Calculated properties

Hf in P6<sub>3</sub>/mmc, Rh impurity by optB86b-vdW on r2SCAN geometries (remark: the same calculation in r2SCAN missed its lab check on differences between solutes) => equilibrium vacancy-mechanism diffusion activation energy Q, measured from its lowest-energy site 2.94 eV
ScPtGa in Pnma, monocrystalline with (111) top facet, current flow along [1-10], zero surface specularity by r2SCAN + a Boltzmann size-effect model (remark: not checked against measurements; its bulk resistivity comes from a calculation that missed its lab check) => thin-film resistivity at 295 K and 5 nm thickness 36.2 micro-ohm cm, thin-film resistivity at 295 K and 10 nm thickness 29.7 micro-ohm cm, thin-film resistivity at 295 K and 20 nm thickness 26.4 micro-ohm cm
reaction HI* + O* → OH* + I* on Mo/Si-terminated tetragonal MoSi<sub>2</sub>(110) by optB88-vdW//rev-vdW-DF2 (remark: the same calculation in rev-vdW-DF2 missed its lab check; the top lies below the separated reactants or products) => activation energy E<sub>a</sub> (reference: reactants adsorbed separately) -0.02 eV
polar orthorhombic (Pca21) Hf0.5Zr0.5O2 with Sn on 6.25% of the cation sites, (111) film at -2% biaxial strain, one quasi-random Hf15Zr15Sn2O64 cell, uniform polarization reversal through the tetragonal structure by PBEsol (remark: not checked against measurements) => barrier height for polarization switching 43.7 meV per formula unit, E<sub>reversed</sub> − E<sub>initial</sub> (dopants fixed in place) -1.7 meV per formula unit, half of the polarisation reversal 2P_s along the c-axis 57.1 μC cm⁻²
Ru(MeCp)2 adsorbed on Ru(0001) precovered with 7.5 O per nm², supercell area of 1.59 nm² by rev-vdW-DF2 => net atoms-in-molecules (AIM) charge of the adsorbate 0.27 e, work-function difference between the surface with and without the adsorbate -1.56 eV, highest unscaled harmonic adsorbate frequency ω<sub>max</sub> 3150 cm-1
initially bare Al(111), then modified (added H: 4.8 per nm²), recoil ejection of AlH from the surface, kick along the outward normal to the group AlH as a whole, which has 3 Al-Al and 2 Al-H bonds to the surface and whose Al lies 1.49 Å below the highest atom, 0.83 nm² cell at 0 K, one trajectory after a recoil of 1.689 eV, the departing fragment being the kicked atoms with any ligands that hung on them, less any that have broken away by r2SCAN molecular dynamics => F<sub>restore</sub> on the departing fragment, t = 16.19 fs 1.56 eV/Å, F<sub>restore</sub> on the departing fragment, t = 40.39 fs 0.56 eV/Å, F<sub>restore</sub> on the departing fragment, t = 79.67 fs 0.31 eV/Å, F<sub>restore</sub> on the departing fragment, t = 148.91 fs -0.40 eV/Å
Ce-substituted beta-Ga<sub>2</sub>O<sub>3</sub> (C2/m, Ga-site fraction 1.67%, dopant concentration 6.3×10²⁰ cm⁻³), periodic neutral impurity centers, 6 O in the first coordination shell, pristine r2SCAN lattice vectors, non-SOC calculation by TASK on r2SCAN geometries (remark: not checked against measurements; dopant states pin the Fermi level, so the carrier count is an estimate) => mean energy of the lowest majority-spin Ce f level in the conduction band (above the valence band edge) 4.44 eV, bottom of the lowest majority-spin Ce f level in the conduction band (above the valence band edge) 4.43 eV, top of the lowest majority-spin Ce f level in the conduction band (above the valence band edge) 4.44 eV, filling of the lowest majority-spin Ce f level in the conduction band 83 %, share on Ce of the lowest majority-spin Ce f level in the conduction band 99 %
a-InGaZnO (In:Ga:Zn = 1:3:2), O atom (bonded to 1 In, 1 Ga and 1 Zn; 2.35 Å from the defect) at interstitial H (charge +1; as a hydroxyl; nearest metals Ga at 2.5 Å, Ga at 2.5 Å, Ga at 3.3 Å, Zn at 3.4 Å and Ga at 3.5 Å) by LAK on r2SCAN geometries (remark: such values missed their lab check; a learned potential made the glass) => ¹⁷O quadrupolar coupling constant C_Q 4.20 MHz
CuAl<sub>2</sub> in I4/mcm, freestanding 3.11-nm-thick (110)-oriented thin film, 29 atomic layers, Al termination on both faces, as-cut d<sub>12</sub> = 1.35 Å to the subsurface Al layer, ordered O overlayer on the top face, coverage 4.9 atoms nm⁻² by r2SCAN (remark: this method missed its lab check on elements' work functions) => mean work function φ (upper and lower surfaces) 4.43 eV
surface-bound CH<sub>3</sub>C(CH<sub>3</sub>)NC(CH<sub>3</sub>)NCH(CH<sub>2</sub>)CH<sub>2</sub> on aluminum-terminated NiAl(100) by rev-vdW-DF2 => nearest surface Al distance from adsorbate C 2.04 Å, nearest surface Al distance from adsorbate N 1.92 Å, length of the longest C-C bond within the adsorbed species 1.55 Å, largest C-N bond length inside the adsorbate 1.51 Å
diamond cubic Si in Fd-3m, Au on Si's site next to interstitial Mn, net spin 4 μB at charge 0 and 5 μB at charge -1 by HISS + one-dimensional multiphonon theory with HSE06 coupling (remark: other routes probably dominate; such values missed their lab check badly, and real capture can be far faster) => σ<sub>n</sub>(T = 300 K) for direct multiphonon capture of an electron at a defect of charge 0 1.9e-20 cm²
clean β-Si<sub>3</sub>N<sub>4</sub>(0001) surface, surface Si atom (bonded to 3 N, and to F of the adsorbate; 0.2 Å below the adsorbate-free surface's top heavy atom) beside reacted BF3 (split into BF2 (on N and Si) and F (on Si)), areal coverage of 0.67 per square nanometer by r2SCAN+rVV10 (remark: the surface is metastable, as it has a lower form; other products may be lower) => shortest Si–N bond length 1.71 Å, longest Si–N bond length 1.76 Å, surface–adsorbate Si–F bond length 1.57 Å
4H-SiC in P6<sub>3</sub>mc, Mo<sub>Si</sub> defect, quasicubic Si position in the 4H lattice, charge q = +1, 1 unpaired e⁻, free-carrier scattering omitted, defects at 1E20/cm3, directional avg. by r2SCAN + T-matrix and Boltzmann transport (remark: this method missed its lab check on dopants that give free carriers; the defect's scattering is probably a little low; leaves out scattering by the defect's spin or reorientation; rough, as its electronic state depends on the k-points) => k<sub>L</sub> (T = 300 K, boundary scattering length 20 nm) 24.4 W/mK, k<sub>L</sub> (T = 300 K, boundary scattering length 100 nm) 49.1 W/mK, k<sub>L</sub> (T = 300 K, boundary scattering length 1000 nm) 78.2 W/mK
amorphous InZnO_x (In/Zn = 1/5), Zn atom (bonded to 4 O; 2.74 Å from the defect) at an O vacancy holding one H (charge +1; as H on metal; the missing O was bonded to 2 In and 2 Zn; nearest metals Zn at 1.9 Å, In at 2.2 Å, In at 2.4 Å, Zn at 2.7 Å and Zn at 3.6 Å) by r2SCAN (remark: not checked against measurements; a learned potential made the glass; without the cell's charged background, about 0.2 eV higher per unit of positive charge; with the core hole its sign may differ) => Zn 1s binding energy shift in the initial-state approximation, relative to the Zn mean in the pristine film 0.21 eV, initial-state contribution to the Zn 1s binding energy shift, referenced to the same atom with no defect present 0.22 eV
a Ge dangling bond (backed by three O) near the interface of nitrided GeO2 on Ge(001), 5.1 Å into the amorphous GeO2 from interface 1, total charge 0, reaction: Ge• + HF → Ge-F + H by LC-ωPBE (remark: one path at one site in one model; the released atom ends up bonded, not free; an end point may not be fully relaxed; more than one step, with one saddle converged; not checked against measurements) => energy of the transition state with respect to the neutral dangling bond plus free HF 1.51 eV
Ge-for-Ti substitution in amorphous Ti<sub>35</sub>Al<sub>15</sub>N<sub>50</sub>, sample mean, one value per site by r2SCAN (remark: not checked against measurements; a learned potential made the glass; some hops don't start from their lowest state; only 2 sites gave a value; sites were chosen for an easy hop of the host's atom) => defect-pair binding energy with a neighbouring V_Ti (positive: attractive, negative: repulsive) 0.41 eV, vacancy-mechanism activation energy referenced to Ti self-diffusion, ΔE<sub>m</sub> − E<sub>b</sub> with E<sub>b</sub> positive for attraction -0.65 eV